Compound  Symmetry  Theory  Result
Ag3CuNi2Sn2 intermetallic  No. 6  GGA-PBEsol  enthalpy of formation 0.00 eV/atom
molybdenum rhenium sulfide MoReS4  No. 160  r2SCAN+D3(BJ)  cell length a 3.224 Å; c-axis length 35.99 Å; theoretical density 6.311 g/cm^3; average distance from each atom to its closest neighbor 2.394 Å; distance from sulfur to the closest atom in its first coordination shell 2.376 Å; longest S bond length in the first coordination shell 2.412 Å